{"formula": "monoclinic Cs2CaMn2Te4", "sg": "C2/m, No. 12", "case": "+1.6% biaxial strain in the (010) plane", "xc": "hybrid DFT (HSE06)", "computed band gap [eV]": 2.80}
{"formula": "monoclinic V8CrW", "sg": "C2/m, No. 12", "xc": "DFT-PBEsol", "computed band gap [eV]": 0.00}
{"formula": "TaMoSi3C5", "sg": "P3m1", "xc": "hybrid DFT (HSE06)", "computed band gap [eV]": 0.00}
{"formula": "tetragonal Sr2Ir4InGe3", "sg": "P-4m2, No. 115", "xc": "hybrid DFT (HSE06)", "computed band gap [eV]": 0.00}
{"formula": "rhombohedral CdCr2GeO6", "sg": "R3, No. 146", "xc": "WC", "computed band gap [eV]": 1.13}
{"formula": "Cu3S2Se", "sg": "R3m", "xc": "hybrid DFT (HSE06)", "computed band gap [eV]": 0.00}
{"formula": "1T-VSe2", "sg": "P-3m1, No. 164", "case": "at 0.5 GPa", "xc": "DFT (LDA)", "computed band gap [eV]": 0.00}
{"formula": "hexagonal GdLaO3", "sg": "P6_3/mmc, No. 194", "xc": "PBEsol+SOC", "computed band gap [eV]": 2.31}
{"formula": "tetragonal Pb2RuTaO6", "sg": "P4/mmm, No. 123", "case": "at 15 GPa", "xc": "hybrid DFT (HSE06)", "computed band gap [eV]": 0.00}
{"formula": "tetragonal ordered Ba0.5Sr0.5TiO3", "sg": "P4/mmm, No. 123", "xc": "PBEsol+U", "computed band gap [eV]": 2.04, "observed": "Ba0.5Sr0.5TiO3 (alloy, Pm-3m): optical gap = 3.05 eV (film, spin-coated at 5500 rpm on Si, annealed at 850 C, Tauc plot from reflectance)"}
{"formula": "CSe2", "sg": "Cmce", "xc": "HSE12s", "computed band gap [eV]": 2.50}
{"formula": "rhombohedral MnPd2Al4", "sg": "R-3m, No. 166", "case": "spins alternating (10-10) planes", "xc": "hybrid DFT (HSE06)", "computed band gap [eV]": 0.00}